Compound & System & Method & Remark & Mean normal strain (ε$_{xx}$ + ε$_{yy}$ + ε$_{zz}$)/3 on freeing the cell [%] & Relative change in lattice parameter c on relaxing the cell [%] & Linear strain transverse to c on releasing the cell constraint [%] & Linear lattice strain per unit dopant concentration [Å³] & Calculated strain-induced band-gap shift (dopant lattice strain only) [eV] \\
\hline
InAlP$_{2}$ (P-4m2) with 6.25% Ge substitution for P (1.4×10²¹ cm⁻³) & ordered alloy, periodic array of neutral dopants, at the undoped r2SCAN lattice & r2SCAN & not checked against measurements & 0.306 & 0.787 & 0.066 & 2.25 & -0.009 \\